Computed values

HSE06 predicts that the (10-10) surface of Zr2PdAl3 (space group P63/mmc) (4.6 Å film) has a DOS within ~0.2 eV of EF of 0.687 states/eV per atom. HSE12 predicts that MnCo4 (space group I4/m) has a calculated E_gap of 0.0 eV.